Computed values

Crystal, Case, Theory, Remark, Result
amorphous indium-gallium oxide (2:1 In:Ga), O atom (of those within 4 Å) whose 1s level changes most at an O vacancy (charge 0), r2SCAN with a full core hole, such values missed their lab check; a learned potential made the glass; some sites may ionize in a larger cell; some sites aren't minima in HSE06; some sites include a lasting rearrangement of the glass, "average defect-induced shift in the oxygen K-edge absorption onset over 29 sites, each referenced to the same atom without the defect -0.20 eV; shift in the O K-edge onset energy relative to the same atom in the defect-free structure, lowest value among 29 sites -0.81 eV; maximum signed shift among 29 sites of the O K-edge NEXAFS onset from that of the same atom in the defect-free cell 0.53 eV; spread (1 s.d.) of the X-ray absorption onset shift at the oxygen K edge among 29 sites 0.37 eV; ΔE_onset at the O K absorption edge (same atom, with defect minus without), mean over the 4 sites with 2 In + 1 Ga coordination -0.43 eV; ΔE_onset at the O K absorption edge (same atom, with defect minus without), mean over the 6 sites with 2 In + 2 Ga coordination -0.12 eV"
amorphous In-Zn oxide (In:Zn = 1:2), "O atom (neighbours Zn at 1.98 Å (which has 4 O), In at 2.06 Å (5 O), In at 2.10 Å (5 O); 2.53 Å from the defect) at an O vacancy (charge 0; the missing O was bonded to 2 In and 2 Zn; nearest metals In at 2.0 Å, Zn at 2.0 Å, Zn at 2.1 Å, In at 2.4 Å and Zn at 3.4 Å)", r2SCAN with half a core hole, such values missed their lab check; a learned potential made the glass; it may ionize in a larger cell, oxygen K-edge absorption threshold shift ΔE relative to the same atom in the absence of the defect -0.13 eV; O K-edge absorption centroid shift relative to the same atom without the defect -0.27 eV
amorphous In-Ga-Zn-O (In:Ga:Zn = 1:3:6), O atom (of those within 4 Å) whose 1s level changes most at an O vacancy (charge +2), r2SCAN with a full core hole, such values missed their lab check; a learned potential made the glass; some sites aren't minima in HSE06; most sites include a lasting rearrangement of the glass, "ΔE_onset at the O K absorption edge (same atom, with defect minus without), mean over the 3 sites with 1 Ga + 2 Zn coordination -0.51 eV; ΔE_onset at the O K absorption edge (same atom, with defect minus without), mean over the 6 sites with 1 Ga + 3 Zn coordination 0.10 eV; mean change in the O K-edge absorption threshold of each atom on introducing the defect, over the 4 O atoms bonded to 1 In, 1 Ga and 1 Zn -0.42 eV; mean change in the O K-edge absorption threshold of each atom on introducing the defect, over the 7 O atoms bonded to 1 In, 1 Ga and 2 Zn 0.01 eV; ΔE_onset at the O K absorption edge (same atom, with defect minus without), mean over the 3 sites with 1 In + 3 Zn coordination -0.04 eV; averaged shift in the absorption threshold energy of the O K edge relative to the same atom without the defect, 3 sites bonded to 4 Zn 0.06 eV"
amorphous Ga-Zn oxide (Ga:Zn = 1:2), "O atom (of a hydroxyl; neighbours Ga at 1.88 Å (which has 4 O), Zn at 1.96 Å (4 O); H at 0.993 Å; 0.99 Å from the defect) at interstitial H (charge +1; as a hydroxyl; nearest metals Zn at 2.4 Å, Ga at 2.4 Å, Zn at 2.5 Å, Zn at 2.7 Å and Ga at 2.9 Å)", LAK with a full core hole on r2SCAN geometries, such values missed their lab check; a learned potential made the glass, oxygen K-edge absorption threshold shift ΔE relative to the same atom in the absence of the defect 2.00 eV; O K-edge absorption centroid shift relative to the same atom without the defect 1.19 eV
amorphous InGaZnO4, "O atom (of a hydroxyl; neighbours In at 2.10 Å (which has 6 O), In at 2.14 Å (5 O); H at 0.995 Å; 1.0 Å from the defect) at interstitial H (charge +1; as a hydroxyl; nearest metals Zn at 2.6 Å, In at 2.6 Å, Ga at 2.6 Å, In at 2.7 Å and Zn at 2.8 Å)", LAK with a full core hole on r2SCAN geometries, such values missed their lab check; a learned potential made the glass; includes a lasting rearrangement of the glass, oxygen K-edge absorption threshold shift ΔE relative to the same atom in the absence of the defect 1.31 eV; O K-edge absorption centroid shift relative to the same atom without the defect 1.05 eV
amorphous In-Ga oxide (In:Ga = 1:2), "O atom (neighbours Ga at 1.82 Å (which has 4 O), Ga at 1.85 Å (4 O), In at 2.16 Å (6 O); 3.89 Å from the defect) at an O vacancy (charge +2; the missing O was bonded to 1 In and 2 Ga; nearest metals Ga at 2.1 Å, Ga at 2.2 Å, In at 2.9 Å, In at 3.3 Å and Ga at 3.4 Å)", r2SCAN with a full core hole, such values missed their lab check; a learned potential made the glass, oxygen K-edge absorption threshold shift ΔE relative to the same atom in the absence of the defect 0.35 eV; O K-edge absorption centroid shift relative to the same atom without the defect -0.40 eV
amorphous In-Ga-Zn oxide (In:Ga:Zn = 2:1:3), "O atom (neighbours Zn at 1.94 Å (which has 4 O), Ga at 2.01 Å (5 O), Zn at 2.12 Å (4 O), In at 2.33 Å (6 O); 3.14 Å from the defect) at an O vacancy (charge +2; the missing O was bonded to 2 Ga and 2 Zn; nearest metals Ga at 1.9 Å, Zn at 2.4 Å, Ga at 2.4 Å, Zn at 2.5 Å and Zn at 3.6 Å)", LAK with a full core hole on r2SCAN geometries, such values missed their lab check; a learned potential made the glass; includes a lasting rearrangement of the glass, oxygen K-edge absorption threshold shift ΔE relative to the same atom in the absence of the defect 0.08 eV; O K-edge absorption centroid shift relative to the same atom without the defect -0.21 eV
amorphous Ga-Zn oxide (Ga:Zn = 1:1), "O atom (neighbours Ga at 1.86 Å (which has 4 O), Ga at 1.94 Å (3 O), Zn at 1.94 Å (4 O); 3.08 Å from the defect) at an O vacancy (charge 0; the missing O was bonded to 1 Ga and 2 Zn; nearest metals Ga at 1.4 Å, Zn at 1.6 Å, Zn at 2.2 Å, Ga at 3.1 Å and Ga at 3.5 Å)", LAK with a full core hole on r2SCAN geometries, such values missed their lab check; a learned potential made the glass, oxygen K-edge absorption threshold shift ΔE relative to the same atom in the absence of the defect -0.78 eV; O K-edge absorption centroid shift relative to the same atom without the defect -0.09 eV
amorphous indium-zinc oxide (5:1 In:Zn), "O atom (neighbours In at 2.17 Å (which has 5 O), In at 2.20 Å (5 O), In at 2.29 Å (5 O), In at 2.45 Å (5 O); 2.4 Å from the defect) at an O vacancy (charge +2; the missing O was bonded to 3 In; nearest metals In at 2.5 Å, In at 2.6 Å, In at 2.6 Å, In at 3.4 Å and In at 3.4 Å)", r2SCAN with a full core hole, such values missed their lab check; a learned potential made the glass, oxygen K-edge absorption threshold shift ΔE relative to the same atom in the absence of the defect 0.06 eV; O K-edge absorption centroid shift relative to the same atom without the defect -0.22 eV
amorphous Ga2O3, "O atom (of a hydroxyl; neighbours Ga at 1.89 Å (which has 4 O), Ga at 1.92 Å (4 O); H at 0.973 Å; 0.97 Å from the defect) at interstitial H (charge +1; as a hydroxyl; nearest metals Ga at 2.4 Å, Ga at 2.5 Å, Ga at 2.7 Å, Ga at 3.0 Å and Ga at 3.5 Å)", r2SCAN with half a core hole, such values missed their lab check; a learned potential made the glass; includes a lasting rearrangement of the glass, oxygen K-edge absorption threshold shift ΔE relative to the same atom in the absence of the defect 1.99 eV; O K-edge absorption centroid shift relative to the same atom without the defect 1.14 eV
amorphous In-Ga oxide (In:Ga = 1:5), "O atom (neighbours Ga at 1.89 Å (which has 4 O), Ga at 1.90 Å (4 O), Ga at 2.02 Å (4 O); 1.98 Å from the defect) at an O vacancy (charge 0; the missing O was bonded to 3 Ga; nearest metals Ga at 1.5 Å, Ga at 1.7 Å, Ga at 1.9 Å, Ga at 3.6 Å and Ga at 3.6 Å)", LAK with a full core hole on r2SCAN geometries, such values missed their lab check; a learned potential made the glass, oxygen K-edge absorption threshold shift ΔE relative to the same atom in the absence of the defect -0.13 eV; O K-edge absorption centroid shift relative to the same atom without the defect 0.19 eV